PBEsol+DMFT predicts that ScRhPtSn (I$\bar{4}$m2) (biaxial ε$_{∥}$ = +4.5%, (110) plane) has a maximum long-time d-shell magnetic moment in the paramagnetic phase of 0.079 μ_B, a maximum equal-time d-shell moment of 1.175 μ_B and a quasiparticle mass renormalization of 1.071.

DFT-LDA gives LaTlS$_{2}$ (R$\bar{3}$m) (same cell size and shape as LaTlSe$_{2}$) a reciprocal of the direction-averaged inverse hole effective mass of 0.430 mₑ.

BEEF-vdW predicts that MnNiSn (Cmcm) has a theoretical energy gap of 0.00 eV.

SevenNet-0 (machine-learned potential) predicts that Pd$_{5}$Cu (P$\bar{6}$m2) has a C44 of 41.47 GPa, a Voigt-Reuss-Hill Poisson ratio ν$_{VRH}$ of 0.371, a longitudinal sound speed in the polycrystalline material of 4.451 km/s, a transverse elastic wave velocity in the polycrystal of 2.016 km/s and a Θ$_{D}$ (elastic) of 274.8 K.

PET-OMat-S (machine-learned potential) predicts that HfNi$_{4}$Zn (F$\bar{4}$3m) has a G$_{H}$ of 78.27 GPa, an E$_{Hill}$ of 203.0 GPa, a C11 of 247.2 GPa, a C12 of 126.4 GPa, a C44 of 93.10 GPa and a Voigt-Reuss-Hill Poisson ratio ν$_{VRH}$ of 0.297.

DFT-LDA gives NbWS4 (Cm) a near-Fermi-level density of states (DOS, window half-width ≈ 0.2 eV) of 0.468 states/eV per atom.

DFT (PBEsol) predicts that MnMo$_{3}$Ga$_{4}$ (P4/mmm) (remark: not the ground state) has a magnetic moment per atom of 0.41 Bohr magnetons per atom.

HSE06+D3 gives BClBrI (P2$_{1}$/m) (biaxial ε$_{∥}$ = +0.5%, (010) plane) a theoretical energy gap of 4.55 eV.

r2SCAN+D3(BJ) predicts that TeAsI (C2/m) has a conduction-band effective mass of 0.25 mₑ.

DFT (PBEsol) predicts that In$_{3}$GaGe$_{4}$O$_{14}$ (R$\bar{3}$m) has an enthalpy of formation of -1.73 eV/atom.

rSCAN predicts that CsNbCl$_{3}$ (P6$_{3}$/mmc) (remark: doubtful: the k-mesh, or the interpolation on it, may be too coarse) has a near-Fermi-level density of states (DOS, window half-width ≈ 0.2 eV) of 0.078 states/eV per atom.

rVV10 gives BN (boron nitride) (Fmm2) (remark: doubtful) a lattice parameter b of 6.692 Å.